Calculated properties

[GGA-PBE] iron(III) oxide (Cc, no. 9): theoretical E_gap = 1.0 eV [measured: Fe2O3 (α): band gap 2.2 eV (300 K, indirect)]
[r2SCAN+U ΔSCF, scaled to measurement] SrP2N4 (Ama2, no. 40): estimated energy of the first 4f–5d absorption band of Eu²⁺ = 3.09 eV
[HSE] Sillén-type BaBiO2Br (Cmcm, no. 63): theoretical smallest valence-to-conduction band separation at the same k-point = 4.33 eV, theoretical band gap with SOC = 3.96 eV
[r²SCAN] Sc3CoNi2Sb3 (I-4m2, no. 119): net magnetic moment μ = 0.1 μ_B/atom